Computed values

rev-vdW-DF2 run on Sc(acac) adsorbed on Al/Sc-terminated Al3Sc(111), acac: acetylacetonate finished: shortest Sc-Al distance (adsorbate Sc, surface Al) = 2.76 Å, minimum Sc-Sc bond length between adsorbate and surface = 3.32 Å, shortest O-Sc distance (adsorbate O, surface Sc) = 2.27 Å, longest C–C bond in the adsorbed species = 1.50 Å, longest scandium-oxygen bond length in the adsorbate = 2.13 Å, longest carbon-oxygen bond length in the adsorbate = 1.32 Å